We ran GGA-PBE on tetragonal Mg4SSeTe2 (space group P4mm) and found that its relative energy E_rel (reference: P4/mmm ordering) is -36.60 meV/atom.

When rhombohedral ScAlN2 (space group R-3m) is calculated with r²SCAN (remark: doubtful: it includes the strain energy of another functional's geometry), the relative energy E_rel (reference: P4/mmm ordering) is -115.9 meV/atom.

We ran GGA-PBE on Pb4S3Se (space group Imma) (remark: doubtful: it includes the strain energy of another functional's geometry) and found that its relative energy E_rel (reference: P4/mmm ordering) is -0.589 meV/atom.

When CsSnI2Br (space group Imma) (Imma order) is calculated with GGA-PBE (remark: doubtful: it includes the strain energy of another functional's geometry), the relative energy E_rel (reference: P4/mmm ordering) is 2.233 meV/atom.

When cubic calcium magnesium dioxide (space group Fd-3m) is calculated with SevenNet-0 (machine-learned potential), the relative energy E_rel (reference: P4/mmm ordering) is -60.69 meV/atom.